Within r2SCAN-L, W3PN2 (space group R32) (remark: doubtful: the cell and its end members may not have kept one structure) is found to have an excess enthalpy over a mechanical mixture of P-6m2 WN and P-6m2 WP of 236.3 meV atom⁻¹.